Compound, Symmetry, Method, Remark, Result
Sr6ZnIn5 intermetallic, Cmmm, r²SCAN, -, ε2^inter(3 eV) 5.0; ε2^inter(5 eV) 4.5
C14H16MnN2O6, P21/c, r²SCAN+rVV10, -, H–O nearest-neighbor distance 0.98 Å; H–C nearest-neighbor distance 1.08 Å; C–O nearest-neighbor distance 1.26 Å; N–C nearest-neighbor distance 1.34 Å; C–C nearest-neighbor distance 1.39 Å; Mn–O nearest-neighbor distance 2.14 Å
KZn2PuCl8, R-3, r²SCAN+rVV10, -, magnetisation μ0M 0.18 T
TaZn2 intermetallic, Fd-3m, r²SCAN, -, ε2^inter(3 eV) 15; ε2^inter(5 eV) 9.5
HgSnSe, Cmcm, r²SCAN+rVV10, -, formation energy -0.3 eV/atom
Ca3Ga2O6, I4/mmm, r²SCAN, -, band-gap shift per unit pressure 39.7 meV/GPa; computed band-gap deformation potential dE_g/d ln V -5.56 eV; computed volume deformation potential of the minimum direct band gap -5.83 eV; K 140 GPa
Ti3Ta3Ir2 intermetallic, R32, r²SCAN, -, unsigned quadrupole coupling constant (QCC) of Ta 2601 MHz; max. NQR freq. (Ta) 557 MHz
TiTaMn2Rh2Al2, P-4m2, r²SCAN, -, net magnetization 0.1 μB per atom
Sr2CuAsP, Pmmn, r²SCAN+rVV10, -, electric field gradient (EFG) Vzz at strontium nuclei -1.83 ×10²¹ V/m²; (Vxx − Vyy)/Vzz at the Sr site 0.73; unsigned quadrupole coupling constant (QCC) of Sr 13.5 MHz; max. NQR freq. (Sr) 2.15 MHz; electric field gradient (EFG) Vzz at copper nuclei 6.19 ×10²¹ V/m²; (Vxx − Vyy)/Vzz at the Cu site 0.24
BaSb2Xe5F22, Fmmm, r²SCAN with spin–orbit coupling, -, energy separation of the spin-split valence bands 0.00 meV; α (VB spin splitting) 0.00 eV Å; conduction-electron spin splitting 0.00 meV; SOC-induced spin-splitting parameter α (conduction band) 0.00 eV Å
barium nitride BaN4, P-1, r²SCAN, -, C_abs/V of a small sphere in water (400–700 nm) 55 μm²/μm³; C_abs/V of a small sphere in water (700–1350 nm) 19 μm²/μm³
rubidium magnesium ruthenium bromide RbMgRuBr6, P312, r²SCAN+rVV10, -, density-of-states mass of conduction electrons 2.8 m0; effective density of states in the conduction band at room temperature 1.2e+20 cm^-3; energy difference from the first conduction band to the next with the same spin 1.33 eV; exchange splitting between the conduction band minima of the two spin channels 1.20 eV; valence-band hole effective mass 7.9 m0; hole DOS effective mass 6.7 m0
sodium tungsten fluoride NaWF6, C2/m, r²SCAN+U, -, electric field gradient (EFG) Vzz at sodium nuclei 0.124 ×10²¹ V/m²; (Vxx − Vyy)/Vzz at the Na site 0.61; unsigned quadrupole coupling constant (QCC) of Na 0.313 MHz; max. NQR freq. (Na) 0.166 MHz; electric field gradient (EFG) Vzz at tungsten nuclei -30.1 ×10²¹ V/m²; (Vxx − Vyy)/Vzz at the W site 0.30
CaZn4Ga3 intermetallic, P4/mmm, r²SCAN, -, atomic volume 18 Å³ per atom
MgCu5Ga2, P4/mmm, r²SCAN, "metallic, and in good metals electrons carry most of the heat", K/μ 2.81; speed of sound (longitudinal) 4.78 km s⁻¹; speed of sound (transverse waves) 2.35 km s⁻¹; mean sound speed 2.64 km s⁻¹; Debye temperature θD 335 K; theoretical minimum κL 0.96 W m⁻¹ K⁻¹
Ca2B5O9Br, Pnn2, r²SCAN, -, avg. Bader vol. (Ca) 12.9 Å^3; avg. Bader vol. (B) 1.3 Å^3; avg. Bader vol. (O) 14.2 Å^3; avg. Bader vol. (Br) 37.8 Å^3